Simulation summary

MVS gives In3Ga2P4As (I-4m2) (at 6 GPa) a computed minimum direct band gap of 1.974 eV. HISS predicts that monoclinic Ca2NiN2 (C2/m) (+1% strain applied along the [010] axis) (remark: doubtful) has a computed minimum direct band gap of 0.895 eV. HSE06 predicts that rhombohedral Mg2Hg3Zn2Te7 (R3m) has a computed minimum direct band gap of 0.926 eV. HSE06+D3 gives monoclinic C3H5ClN2S (P21/c) a computed minimum direct band gap of 5.434 eV and a hole effective mass (harmonic mean over directions) of 3.604 mₑ. evGW0@r2SCAN gives Ga4AlInN6 (Cmmm) (+1.6% uniaxial strain along [001]) a computed minimum direct band gap of 2.610 eV. HSE06+D3 gives orthorhombic C4H11NO2Se (Pmn21) (lattice fixed to that of C4H11NO2S) a computed minimum direct band gap of 5.808 eV and a hole effective mass (harmonic mean over directions) of 1.284 mₑ. RS-DDH predicts that monoclinic Cs2NiIClBr2 (Pm) has a computed minimum direct band gap of 4.505 eV. HSE06 gives HgMg4S2Te3 (R3m) a computed minimum direct band gap of 1.164 eV. SCAN0 predicts that tetragonal LiAg2TaSe4 (I-4) has a computed minimum direct band gap of 3.422 eV. HSE06+D3 predicts that C18H16Cl2N4Pd (P-1) (at 2 GPa) has a computed minimum direct band gap of 4.230 eV. HSE12 predicts that monoclinic Lu2C2N4O (C2/c) (-0.5% biaxial strain parallel to (001)) has a computed minimum direct band gap of 5.549 eV. LDA predicts that tetragonal PbSn2Mg2Te5 (I4mm) (+1% strain applied along the [110] axis) has a computed minimum direct band gap of 0.584 eV. HSE06 gives Bi3SbV4O16 (P2) a computed minimum direct band gap of 3.027 eV. HSE06 gives Ag2ClI (P3m1) (+1.5% uniaxial strain along [11-20], other dimensions held) a computed minimum direct band gap of 1.673 eV. HSE06+D3 predicts that trigonal Ca2Al2Te5 (P-3m1) has a computed minimum direct band gap of 1.070 eV. HSE06 gives trigonal Na2ThSb2 (P-3m1) a computed minimum direct band gap of 1.609 eV, a shear modulus (VRH average) of 21.94 GPa, an isotropic Young's modulus in the Voigt–Reuss–Hill (VRH) scheme of 55.08 GPa, an elastic modulus C11 of 73.06 GPa, an elastic modulus C12 of 24.24 GPa and an elastic modulus C13 of 23.85 GPa.